crystal  symmetry  case  functional  remark  result
rock-salt ScBi  Fm-3m  -  GGA-PBE  -  bulk modulus K 59 GPa
InGa3Te4  P3m1  -  PBE+D3(BJ)  -  formation enthalpy -0.29 eV atom⁻¹
ordered Ba1.5Sr0.5ZrO4  No. 38  -1.5% uniaxial strain along [001]  GGA-PBE  -  ΔE vs. the undeformed cell 1.951 meV per atom; stress along the uniaxial loading direction (positive for tension) -2.464 GPa
YGaN2  No. 156  -  HSE06  -  calculated electronic band gap 1.94 eV
W3MoS5Se3  Pm  -  PBE+D3(BJ)  -  lattice parameter a 5.534 angstrom; lattice parameter b 3.197 angstrom; lattice parameter c 12.38 angstrom; mass density 7.918 g cm⁻³; mean nearest-neighbour distance 2.436 angstrom; conventional unit-cell parameter β 90.03 degrees
MgCdZn4O6  No. 10  -  GGA-PBEsol  -  bulk modulus K 173 GPa
SbBP2  No. 156  -  rev-vdW-DF2  -  average volume per atom 20.0 Å3/atom
RuRh  No. 221  -  LDA  -  total DOS at the Fermi energy 2.500 states/eV per atom; mean Fermi velocity ⟨vF⟩ 2.529 10⁵ m/s; largest atomic spin magnetic moment 0.000 μ_B
PtPd3Ge4  No. 6  -2% biaxial strain in the (001) plane  GGA-PBEsol  -  average volume per atom 15.7 Å3/atom
rubidium hexafluorostannate(IV) (Rb2SnF6)  No. 147  +1.8% shear strain between [0001] and [1-100]  GGA-PBE  -  mean nearest-neighbour distance 2.227 angstrom; minimum first-shell coordination distance d_min of Rb 2.987 angstrom; longest center-to-vertex distance in the Rb coordination polyhedron 3.253 angstrom
MgGa5  P-6m2  -  PET-MAD-S 1.6 (machine-learned potential)  doubtful: it relaxed to a cell whose proportions differ from the given one's by over 8%  average volume per atom 18.7 Å3/atom
In4Al2N5Sb  Cm  -  optB88-vdW  -  DOS near EF (about ±0.4 eV) 0.228 states/eV per atom
Sc2GeSiO7  Cm  +4.5% shear strain between [010] and [001]  rigid-ion Morse (force field)  -  ΔE vs. the undeformed cell 7.302 meV per atom; shearing stress 4.280 GPa
IrPtSi2  P21/m  +2% biaxial strain in the (010) plane, other dimensions held  r²SCAN  -  DOS near EF (about ±0.2 eV) 0.140 states/eV per atom
NiCrAlO4  No. 74  -  r²SCAN  -  largest atomic spin magnetic moment 2.860 μ_B
CdSnMgO3  No. 99  at 4 GPa  PBE+D3(BJ)  -  direction-averaged hole mass mh (harmonic mean) 0.647 m0